Co on Si's site near the interface of pseudomorphic Si0.75Ge0.25 on Si(001), 2.1 Å into the Si0.75Ge0.25 from interface 1, at a site bonded to 4 Si; r²SCAN (remark: one site in one model; shallow levels aren't counted); stable charge with the Fermi level at the VBM of Si0.75Ge0.25: 0.00 e; stable charge with the Fermi level at the CBM of Si0.75Ge0.25: -1 e